{"compound": "polar orthorhombic (Pca21) HfO2 with La on 3.12% of the cation sites and Ta on 3.12% of the cation sites", "system": "stress-free, one quasi-random Hf30LaTaO64 cell, uniform polarization reversal through the tetragonal structure", "method": "r2SCAN+rVV10", "remark": "this method missed its lab check; real films switch at far lower fields", "intrinsic coercive field from the path's steepest slope (forward) [MV/cm]": 17.3, "intrinsic coercive field from the path's steepest slope (backward) [MV/cm]": 17.2}
{"compound": "polar orthorhombic (Pca21) Hf0.5Zr0.5O2 with Mg on 3.12% of the cation sites and compensating vacancies on 1.56% of the O sites", "system": "(111) film at +3% biaxial strain, one quasi-random Zr16Hf15MgO63 cell, uniform polarization reversal with oxygen crossing the cation planes, through Pbcm", "method": "r2SCAN+rVV10", "remark": "this method missed its lab check; real films switch at far lower fields", "intrinsic coercive field from the path's steepest slope (forward) [MV/cm]": 17.1, "intrinsic coercive field from the path's steepest slope (backward) [MV/cm]": 16.4}
{"compound": "orthorhombic Pca2₁ ZrO₂", "system": "-1% biaxially strained (111) film, homogeneous polarization reversal, O ions traversing the metal planes, Pbcm path", "method": "DFT (PBEsol)", "remark": "the same calculation in r2SCAN+rVV10 missed its lab check; real films switch at far lower fields", "intrinsic coercive field from the path's steepest slope (forward) [MV/cm]": 14.2, "intrinsic coercive field from the path's steepest slope (backward) [MV/cm]": 14.2}
{"compound": "orthorhombic Pca2₁ Hf₀.₅Zr₀.₅O₂", "system": "Hf₁₆Zr₁₆O₆₄ SQS (one configuration), (111) film strained biaxially by 0%, collective polarization reversal, anions crossing the cation planes, Pbcm-mediated", "method": "DFT (PBEsol)", "remark": "the same calculation in r2SCAN+rVV10 missed its lab check; real films switch at far lower fields", "intrinsic coercive field from the path's steepest slope (forward) [MV/cm]": 16.2, "intrinsic coercive field from the path's steepest slope (backward) [MV/cm]": 16.3}
{"compound": "polar orthorhombic (Pca21) ZrO2 with Pb on 6.25% of the cation sites and compensating vacancies on 3.12% of the O sites", "system": "stress-free, one quasi-random Zr30Pb2O62 cell, uniform polarization reversal with oxygen crossing the cation planes, through Pbcm", "method": "DFT (PBEsol)", "remark": "the same calculation in r2SCAN+rVV10 missed its lab check; real films switch at far lower fields", "intrinsic coercive field from the path's steepest slope (forward) [MV/cm]": 13.7, "intrinsic coercive field from the path's steepest slope (backward) [MV/cm]": 13.7}
{"compound": "wurtzite GaN doped with 12.5% Sc on the cation sites", "system": "fully relaxed, one Ga₄₂Sc₆N₄₈ SQS, uniform switching through the layered hexagonal (P6_3/mmc) structure", "method": "DFT (PBEsol)", "remark": "the same calculation in r2SCAN+rVV10 missed its lab check; real films switch at far lower fields", "intrinsic coercive field from the path's steepest slope (forward) [MV/cm]": 31.6, "intrinsic coercive field from the path's steepest slope (backward) [MV/cm]": 31.6}
{"compound": "wurtzite GaN doped with 8.33% La on the cation sites", "system": "0% biaxially strained (0001) film, disorder represented by a single Ga₄₄La₄N₄₈ SQS, concerted polarization flip through the flat-layered hexagonal structure", "method": "DFT (PBEsol)", "remark": "the same calculation in r2SCAN+rVV10 missed its lab check; real films switch at far lower fields", "intrinsic coercive field from the path's steepest slope (forward) [MV/cm]": 40.3, "intrinsic coercive field from the path's steepest slope (backward) [MV/cm]": 39.2}
{"compound": "wurtzite GaN doped with 50% Gd on the cation sites", "system": "fully relaxed, one Ga₂₄Gd₂₄N₄₈ SQS, uniform switching through the layered hexagonal (P6_3/mmc) structure", "method": "DFT-LDA", "remark": "the same calculation in r2SCAN+rVV10 missed its lab check; real films switch at far lower fields", "intrinsic coercive field from the path's steepest slope (forward) [MV/cm]": 14.6, "intrinsic coercive field from the path's steepest slope (backward) [MV/cm]": 17.4}